{"compound": "Mo3Be", "space_group": "Pm-3n", "method": "DFT (PBE)", "density [g/cm³]": 8.70, "energy above competing phases [meV/atom]": 117, "cohesive energy [eV/atom]": 5.67, "states at Fermi level [per eV per atom]": 0.82, "expt.": "density 8.425 g/cm³ (X-ray density)"}
{"compound": "3R-LaCuO₂", "method": "r2SCAN meta-GGA", "density [g/cm³]": 5.38, "energy above competing phases [meV/atom]": 19, "cohesive energy [eV/atom]": 5.87}
{"compound": "monoclinic boron oxide", "space_group": "C2", "method": "r2SCAN meta-GGA", "density [g/cm³]": 1.85, "energy above competing phases [meV/atom]": 32, "cohesive energy [eV/atom]": 6.69, "expt.": "B2O3 (amorphous): density 1.8 g/cm³; B2O3 (phase not stated): cohesive energy 3145.7 kJ/mol (298 K, enthalpy of atomisation at 298.15 K)"}
{"compound": "tetragonal LaTa₂B₂C", "space_group": "I4/mmm", "method": "r2SCAN meta-GGA", "density [g/cm³]": 9.77, "energy above competing phases [meV/atom]": 453, "cohesive energy [eV/atom]": 6.88, "states at Fermi level [per eV per atom]": 0.45}